Within PBE, a (111)-oriented surface of pyrite-type platinum diantimonide (3.7 Å film) (remark: doubtful: it includes the strain energy of another functional's geometry) is found to have a surface formation energy of 0.49 J/m2. Within PET-OMAD-S (machine-learned potential), a (11-20)-oriented surface of SrMg2Bi2 (P-3m1) (9.7 Å film) is found to have a surface formation energy of 0.55 J/m2. Within RPBE, a (11-20)-oriented surface of AgRu (P-6m2) (8.1 Å film) (remark: doubtful: it includes the strain energy of another functional's geometry) is found to have a surface formation energy of 1.04 J/m2. Within PBEsol, a (001)-oriented surface of orthorhombic platinum silicide (8.9 Å film) is found to have a surface formation energy of 1.74 J/m2. The (11-20) surface of silver subfluoride (Ag2F) (P-3m1) (7.6 Å film) was studied in PET-MAD-S 1.6 (machine-learned potential), where its surface formation energy equals 0.76 J/m2. Within rSCAN, a (110)-oriented surface of gallium antimonide-I (13.2 Å film) (remark: doubtful: it includes the strain energy of another functional's geometry) is found to have a surface formation energy of 0.55 J/m2. A (11-20)-oriented surface of TiCrC2 (R-3m) (8.8 Å film) was studied in PBEsol, where its surface formation energy equals 3.07 J/m2. Within LAK, the (11-20) surface of CdPbSeTe (P3m1) (11.6 Å film) (remark: doubtful: it includes the strain energy of another functional's geometry) is found to have a surface formation energy of 0.17 J/m2. A (0001)-oriented surface of hexagonal sodium phosphide (8.8 Å film) was studied in MACE-MPA-0 (machine-learned potential), where its surface formation energy equals 0.35 J/m2. A (010)-oriented surface of Cd2Hg3ZnTe6 (Cm) (6.7 Å film) was studied in LDA, where its surface formation energy equals 0.29 J/m2. Within PBEsol, the (010) surface of SiO2 (Pna21) (10.7 Å film) (remark: doubtful: it includes the strain energy of another functional's geometry) is found to have a surface formation energy of 2.01 J/m2. In the lab, SiO2 (amorphous) shows a mean surface energy of 0.27 J/m² (surface enthalpy). A (110)-oriented surface of α-copper indium diselenide (8.2 Å film) was studied in PBEsol, where its surface formation energy equals 0.41 J/m2. Within PBE, a (010)-oriented surface of ordered Zr0.5Ti0.5Si2 (Amm2) (3.6 Å film) (remark: doubtful: it includes the strain energy of another functional's geometry) is found to have a surface formation energy of 2.00 J/m2. A (010)-oriented surface of brannerite-type cadmium metavanadate (3.5 Å film) was studied in PBE (remark: doubtful: it includes the strain energy of another functional's geometry), where its surface formation energy equals 0.43 J/m2. A (010)-oriented surface of HfFeSi (Pnma) (3.9 Å film) was studied in PET-OMat-S (machine-learned potential), where its surface formation energy equals 2.28 J/m2. A (001)-oriented surface of calcium iodide (Pnnm) (13.7 Å film) was studied in PBEsol, where its surface formation energy equals 0.28 J/m2.